Simulation summary

silver gallium sulfide (Cc, #9)
functional: PET-OMAD-S (machine-learned potential)
ΔE$_f$: -0.52 eV/atom
measured: AgGaS2 (I-42d): formation enthalpy -302.8 kJ/mol (298 K, EMF)

AgBaInPd (R3m, #160)
functional: TPSS
volume: 27.1 Å³ per atom

ordered In$_{0.6}$Al$_{0.4}$P (I$\bar{4}$m2, #119), under biaxial strain of +2% in the (001) plane
functional: r²SCAN
a-axis length: 4.131 angstrom
c-axis lattice parameter: 28.07 angstrom
density ρ: 3.836 g/cm^3
average distance from each atom to its closest neighbor: 2.483 angstrom
shortest In nearest-neighbour distance: 2.549 angstrom
longest In–neighbour distance in the first coordination sphere: 2.558 angstrom

Na2YBiO4 (P2/m)
functional: rev-vdW-DF2
directionally averaged hole effective mass (harmonic mean): 1.045 m_0

GePb2SiC3Sn (P1)
functional: HSE
volume: 17.8 Å³ per atom

Ag$_2$Ba$_3$CuO$_6$ (C2/m, #12)
functional: MACE-MPA-0 (machine-learned potential)
bulk modulus B$_0$: 81 GPa

β1-trinickel silicide, +6.75% shear deformation between [110] and [001]
functional: GGA-PBEsol
lowest optical-branch frequency at the BZ center (negative for an imaginary mode): 190.0 cm^-1

ordered Cs$_{0.5}$K$_{0.5}$LiTe (P$\bar{3}$m1, #164)
functional: GGA-PBEsol
C13: 14.30 GPa
C33: 26.02 GPa
C44: 12.55 GPa
Poisson's ratio (Voigt–Reuss–Hill average): 0.244
isotropic aggregate V$_P$: 2.986 km s⁻¹
transverse sound velocity v$_t$ of the polycrystalline aggregate: 1.737 km s⁻¹

Ta2WCu (Fm-3m)
functional: SevenNet-0 (machine-learned potential)
bulk modulus B$_0$: 202 GPa

AgGaNi$_2$ (P4/mmm, #123), lattice fixed to that of PdNi$_2$Ga
functional: TM
N(E) within ~0.2 eV of E$_F$: 0.360 states/eV per atom
Fermi-surface average of v$_F$: 3.255 10⁵ m/s
highest spin magnetic moment among all atomic sites: 0.000 μB

Rb2Au6Se3S (Cm)
functional: GGA-PBEsol
density ρ: 8.081 g/cm^3
average distance from each atom to its closest neighbor: 2.595 angstrom
a-axis length: 14.89 angstrom
cell parameter along the b axis: 6.008 angstrom
c-axis lattice parameter: 10.39 angstrom
β (conventional cell): 134.2 degrees

VW (P$\bar{3}$m1, #164), (3,3) superlattice
functional: r²SCAN
volume: 14.6 Å³ per atom